Simulation summary

surface-hydroxylated m-HfO2(-111) (2.3 OH_t and 2.3 OH_br per nm²), surface O atom (bonded to 2 Hf, and to Al of the adsorbate; 0.7 Å below the adsorbate-free surface's top heavy atom) beside the adsorbed product of the step O-H* + AlMe3 → O-AlMe2* + CH4, coverage 0.76 per nm² by r2SCAN on r2SCAN+rVV10 geometries (remark: the product may have lower forms) => ground-state q_Bader(O) -1.43 e, final-state Bader charge of O, including the core-hole charge -0.85 e
CuAu-type In0.5Ga0.5As, substitutional Pd impurity at the Ga site (PdGa), net spin 1 μB at charge 0 and 0 μB at charge -1 by DFT-r2SCAN (remark: one charge would lose its carrier to a band; this method missed its lab check) => trap level Et − Ev (−1/0) 0.31 eV, trap depth Ec − Et (−1/0) -0.01 eV
otherwise H-covered Si(110), band of the bend of SiH bonded to three Si (4 modes per cell) beside the reacting site before the step Ge2H6(g) → GeH3* + GeH3* (at two bonded surface atoms (bare Si and bare Ge)), 1.3 nm² cell by r2SCAN+rVV10 => intensity-weighted average harmonic wavenumber 626 cm⁻¹, harmonic wavenumber with deuterium substituted for hydrogen 468 cm⁻¹
surface reaction CHCHCHCHC_ads → CCHCHCHC_ads + H_ads on single-crystal Pt(111) by harmonic transition-state theory on RPBE//rev-vdW-DF2 => log₁₀ of the forward rate constant kf (s⁻¹) at 200 °C 8.7, log₁₀ of the forward rate constant kf (s⁻¹) at 300 °C 9.6, log₁₀ of the forward rate constant kf (s⁻¹) at 400 °C 10.2, common logarithm of the rate constant of the back reaction in s⁻¹ per site, at 300 °C and unit coverages 4.0
amorphous In-Ga oxide (In:Ga = 1:1), In atom (bonded to 5 O; 3.27 Å from the defect) at interstitial H (charge -1; as H on metal; nearest metals Ga at 1.7 Å, Ga at 2.0 Å, In at 3.1 Å, In at 3.1 Å and In at 3.3 Å) by LAK on r2SCAN geometries (remark: such values missed their lab check, which had only other elements; a learned potential made the glass; usually not the lowest form at this charge) => ¹¹⁵In C_Q 127 MHz
rhombohedral Bi2Te3 (R-3m), Nb on Bi's site by DD-RSH-CAM (remark: a charge may not be stable; this method missed its lab check on levels) => zero-phonon line for electron capture in charge state +1 0.44 eV, Franck–Condon shift for electron capture at charge +1 0.12 eV, luminescence band maximum for radiative capture of an electron by the defect with charge +1 0.32 eV, 300 K emission peak width (FWHM) for capture of a CBM electron by the +1 charge state 0.18 eV
alpha-quartz SiO2 (P3221), P on Si's site next to S on O's site, charge 0, spin 1/2, about C1 symmetry, nucleus: Si with 4 O at 1.61 to 1.63 Å, 3.09 Å from the atom with the most spin by DD-PBE0 on HSE06 geometries (remark: this charge is never the stable one) => integrated spin magnetization in the atom's Voronoi volume 0.003 electrons
hydroxylated wz-ZnO(0001) (5.6 μ-OH nm⁻²), C atom (in C2H5; bonded to 3 H and C) of reacted GaEt3 (split into C4H10Ga (on O) and C2H5 (on Zn)), coverage 0.92 per nm² by HSE06 ΔSCF on r2SCAN+rVV10 geometries (remark: its lab check passed, but had no case like this; the slab has an unscreened polarization field; the slab's own field lowers the top's lines by roughly 0.2 eV against the substrate's; other products may be lower) => BE(C 1s) relative to E_vac of the surface prior to adsorption (single-line experimental calibration) 287.52 eV
diamond(111), with one H on each top C atom, after replacing 18.3 H per nm² by Cl, 0.88 nm² cell by RPBE//r2SCAN+rVV10 (remark: a rebuilt layer, which a real surface needn't reach; r2SCAN+rVV10 missed its lab check on level shifts) => modification-induced vacuum level shift, measured against the potential deep inside the slab 2.79 eV
isolated Y atom on a single MoTe2 layer by r2SCAN+rVV10 => adatom–Te bond length (shortest) at the lowest-barrier diffusion transition state 2.94 Å, hTS of the easiest hop (zero at the clean surface's outermost atom) 2.20 Å, Bader charge at the transition state of the lowest-barrier hop 1.01 e, absolute Hirshfeld spin moment of the adatom at the saddle point of the easiest hop 1.39 μB
amorphous indium zinc oxide with an atomic In:Zn ratio of 1:5, O atom (neighbours Zn at 1.97 Å (which has 4 O), Zn at 2.01 Å (4 O), In at 2.11 Å (5 O), In at 2.22 Å (5 O)), defect-free, quenched sample 3, 1 eV broadening, energy scale calibrated to ZnO's measured peak by LAK with a full core hole on r2SCAN geometries (remark: not checked against measurements; a learned potential made the glass) => O K-edge absorption intensity at the top of peak 1 of 3 (as a cross section) 0.78 Mb, maximum cross-section σ_max of O K-edge absorption peak 2 of 3 0.81 Mb, σ_peak (O K-edge XAS, peak 3 of 3) 0.46 Mb
4H-silicon carbide, Mg–F complex (Mg_Si–F_i), on the quasi-cubic site of Si, net spin 1 μB at charge 0 and 0 μB at charge -1 by DD-r2SCAN + one-dimensional multiphonon theory with HSE06 coupling (remark: the carrier changes its orbital on the way; one vibration describes it poorly; from an extrapolated curve; other routes probably dominate; such values missed their lab check badly, and real capture can be far faster) => direct multiphonon hole capture cross-section at room temperature, charge state -1 8.8e-17 cm²
Al(C2H5)Cl2(ads) → AlCl2(ads) + C2H5(ads) on η2-phase CuAl(001), Al/Cu-terminated, Miller indices referred to axes b < c < a by harmonic transition-state theory on rev-vdW-DF2 (remark: this method missed its lab check on barriers) => log₁₀ of the forward rate constant kf (s⁻¹) at 200 °C 6.0, log₁₀ of the forward rate constant kf (s⁻¹) at 300 °C 7.2, log₁₀ of the forward rate constant kf (s⁻¹) at 400 °C 7.9, common logarithm of the rate constant of the back reaction in s⁻¹ per site, at 300 °C and unit coverages 9.0, log10 of the reactive uptake coefficient per gas-surface collision at T = 300 °C 0.0
monoclinic zirconia, interstitial Ar (Ar_i) by DFT-r2SCAN (remark: this charge state isn't settled) => QTAIM charge of the Ar atom with the defect in the +4 charge state -0.03 e
Si3Ge (space group P-4m2) in which Be replaces 6.25% of the Ge atoms (7.5×10²⁰ cm⁻³), ordered alloy, periodic array of neutral dopants, at the undoped r2SCAN lattice, no spin-orbit coupling by TASK on r2SCAN geometries (remark: the same calculation in HSE06 missed its lab check) => theoretical band gap change of the undoped host at the same hole concentration in a jellium background 0.034 eV, hole optical effective mass (undoped host, same hole concentration, jellium background) 0.346 m_0, unscreened ħω_p (undoped host, same hole concentration in jellium) 2.45 eV
zircon-type hafnium silicate, B–P complex (BSi–PSi), charge -1, spin 1/2, about C1 symmetry, nucleus: B with 4 O at 1.50 to 1.51 Å, part of the defect, 3.79 Å from the atom with the most spin by r2SCAN on HSE06 geometries (remark: this charge is never the stable one) => ¹¹B quadrupolar coupling constant CQ -0.25 MHz, integrated spin magnetization in the atom's Voronoi volume 0.000 electrons
F⁻ attack on a SiF3-OSiH3 cluster representing SiO2 with Si–O bond rupture in aqueous medium, 3 further explicit waters, etchant at 1 mol/L, associative path by LC-ωPBE-D3(BJ)/SMD//B3LYP-D4 (remark: this method missed its lab check) => maximum Gibbs energy rise from the reactants or any minimum to a later transition state at 25 °C 34.5 kJ/mol, log10 of the Eyring rate constant per bond (s⁻¹) at 25 °C and 1 M etchant 6.8
amorphous In-Ga-Zn oxide (In:Ga:Zn = 3:1:1), O atom (bonded to 1 In and 2 Ga; 3.55 Å from the defect) at an O vacancy (charge +2; the missing O was bonded to 1 In and 2 Ga; nearest metals Ga at 2.1 Å, Ga at 2.2 Å, In at 2.8 Å, In at 3.4 Å and In at 3.5 Å) by DFT-r2SCAN (remark: such values missed their lab check; a learned potential made the glass) => oxygen-17 quadrupolar coupling C_Q 5.39 MHz, electric field gradient asymmetry parameter 0.42
breaking of the Si-O bond in a cluster model of SiO2, Si(OH)F2-OSiH3, on reaction with HF in the aqueous phase, no further explicit waters, etchant at 1 mol/L, associative path by LC-ωPBE-D3(BJ)/SMD//B3LYP-D4 (remark: this method missed its lab check) => Gibbs energy change ΔG for forming the prereaction complex from the separated reactants at 25 °C 9.8 kJ/mol, ΔG at 25 °C from the separated reactants to the first transition state (Si–F bond formation with hydrogen transfer) 96.1 kJ/mol, ΔG of the first intermediate (adduct) vs. separated reactants at 25 °C 6.2 kJ/mol, free energy of the hydrogen-transfer transition state TS2 with respect to the isolated reactants at 25 °C 91.7 kJ/mol, ΔG(IM2) relative to isolated reactants (adduct, T = 25 °C) 21.3 kJ/mol, free energy of the product complex with respect to the isolated reactants at 25 °C 4.6 kJ/mol
gas-phase insertion of Cu(acac) into H2O to form CuH(acac)(OH), acac: acetylacetonate by ωB97X-D3(BJ) (remark: a species has a lower, rearranged form) => 298 K reaction entropy at 1 bar -149.3 J/(mol K), ΔZPVE from reactants to products 3.2 kJ/mol
a-In–Ga–Zn–O with cation ratio In:Ga:Zn = 1:1:2, O atom (neighbours Ga at 1.86 Å (which has 4 O), Zn at 1.92 Å (4 O), In at 2.16 Å (6 O); 2.36 Å from the defect) at interstitial H (charge -1; as H on metal; nearest metals Zn at 1.6 Å, Ga at 1.8 Å, Zn at 2.9 Å, Ga at 3.0 Å and Ga at 3.3 Å) by LAK on r2SCAN geometries (remark: such values missed their lab check; a learned potential made the glass; usually not the lowest form at this charge; includes a lasting rearrangement of the glass) => oxygen-17 quadrupolar coupling C_Q 4.79 MHz, electric field gradient asymmetry parameter 0.51
amorphous indium zinc oxide with an atomic In:Zn ratio of 1:3, O atom (bonded to 1 In and 3 Zn at 1.98 to 2.20 Å) (the lower in coupling of 2 such), defect-free, quenched sample 7 by r2SCAN with semicore states (remark: such values missed their lab check; a learned potential made the glass) => oxygen-17 quadrupolar coupling C_Q -1.70 MHz
amorphous Ga-Zn oxide (Ga:Zn = 5:1), O atom (bonded to 3 Ga; 3.27 Å from the defect) at an O vacancy with one H 2.1 Å away (charge -1; as H on metal; the missing O was bonded to 3 Ga; the metals nearest to the vacant site are Ga at 1.5 Å, Ga at 1.6 Å, Ga at 2.1 Å, Ga at 3.2 Å and Zn at 3.3 Å) by HSE06 on r2SCAN geometries (remark: such values missed their lab check; a learned potential made the glass; metals trap two of the electrons) => oxygen-17 quadrupolar coupling C_Q 4.78 MHz
COOH on (CH3)3CN/Mo(110) at a precoverage of 1.7 (CH3)3CN/nm², 1.75 nm² cell by rev-vdW-DF2 (remark: this method missed its lab check on clean surfaces) => formation energy E_f with respect to gaseous H2O, CH4 and H2 0.46 eV
AlH(CH3)2 adsorbed on Al/Sc-terminated Al3Sc(111) precovered with 2.5 (MeCp) per nm², 2.03 nm² cell by rev-vdW-DF2 (remark: this method missed its lab check on clean surfaces; the surface itself rearranges; the layer rearranges into a higher form than its reference, and a lower one may exist; an adsorbed state may be short-lived; may include a further rebuilding of the surface; the clean surface's cell may differ in width) => coverage-induced change in adsorption energy from the clean surface (positive if weaker) 0.40 eV
aqueous equilibrium [Zn(H2PO4)2(H2O)3] + H2PO4⁻ ⇌ [Zn(H2PO4)3(H2O)3]⁻, ligand, in any protonation state: phosphate by r2SCAN-D4/SMD//B3LYP-D4 with no outer waters (remark: the same calculation in ωB97M-V/SMD missed its lab check; the method's mean absolute error on like measurements is 10.1 log units) => log10 of the stability constant at 25 °C 4.6
wurtzite AlN with Be on 4.17% of the cation sites and Sn on 4.17% of the cation sites, stress-free, one quasi-random Al44Be2Sn2N48 cell, uniform polarization reversal through the layered hexagonal structure by r2SCAN+rVV10 => VTS per cation 19.69 Å3, c/a ratio at the transition state 1.287, theoretical band gap (at the transition state) 3.3 eV
beta-Ga2O3 (C2/m), C on O's site next to Mg on Ga's site, charge +2, spin 1/2, on the O site with 3 Ga at a mean 1.91 Å and the Ga site with 6 O at a mean 2.00 Å, about C1 symmetry, nucleus: Ga with 4 O at 1.79 to 1.95 Å, 2.59 Å from the atom with the most spin by DFT-HSE06 (remark: the isotropic part lacks core polarization) => ⁶⁹Ga isotropic hyperfine coupling 99.8 MHz, anisotropic part (A∥ − a_iso)/2 of the ⁶⁹Ga hyperfine interaction 6.16 MHz
interstitial H in a non-crystalline In-Si-Zn mixed oxide (In:Si:Zn = 3:1:2 by moles of metal), 145-atom sample no. 2 by DFT-r2SCAN (remark: a learned potential made the glass; not checked against measurements; the RPA puts such levels lower in energy) => +1/-1 charge-state transition level measured downward from the CBM (each charge at its preferred site, non-hydride configurations excluded at -1) -0.90 eV, +1/-1 transition level depth below the conduction band edge, from the global-minimum site of each charge state -0.79 eV
hydroxylated anatase TiO2(001) surface with a terminal OH density of 4.7 nm⁻², reaction (O)2Ti(NMe2)2* + H2O → (O)2Ti(NMe2)(OH)* + HNMe2 (co-reactant's ligand exchange; following O-H* + Ti(NMe2)4 → O-Ti(NMe2)3* + HNMe2 and then O-H* + O-Ti(NMe2)3* → (O)2Ti(NMe2)2* + HNMe2; the grafted Ti is bonded to two O of the surface), 1.28 nm² cell by rev-vdW-DF2//r2SCAN+rVV10 (remark: not checked against measurements; other bonds change too; the starting fragment isn't quite the equation's) => binding energy before reaction (negative if bound) -0.88 eV
amorphous indium gallium oxide with an atomic In:Ga ratio of 1:2, O atom (bonded to 1 In and 2 Ga; 3.28 Å from the defect) at an O vacancy holding one H (charge +1; as H on metal; the missing O was bonded to 3 Ga; nearest metals Ga at 1.9 Å, Ga at 2.3 Å, Ga at 2.7 Å, Ga at 2.9 Å and Ga at 2.9 Å) by HSE06 on r2SCAN geometries (remark: such values missed their lab check; a learned potential made the glass) => oxygen-17 quadrupolar coupling C_Q -5.29 MHz
one rhodium atom adsorbed on the (211) surface of rhodium already carrying 15.0 oxygen atoms per square nanometer, 1.07 nm² cell by optB88-vdW//rev-vdW-DF2 (remark: the same calculation in rev-vdW-DF2 missed its lab check on clean surfaces; the surface itself rearranges; the layer rearranges into a higher form than its reference, and a lower one may exist; the search may have missed a lower arrangement of the layer) => formation energy with solid elemental Rh as reference 0.26 eV, coverage-induced change in adsorption energy from the clean surface (positive if weaker) -0.12 eV